First-principles data

Y2ZnSi (P4/mmm) (on the lattice of La2ZnSi) was studied in DFT (LDA), where its average v_F equals 3.540 10⁵ m/s.
Within vdW-DF3-opt2, PdSe (P63/mmc) (remark: doubtful) is found to have an average v_F of 4.765 10⁵ m/s.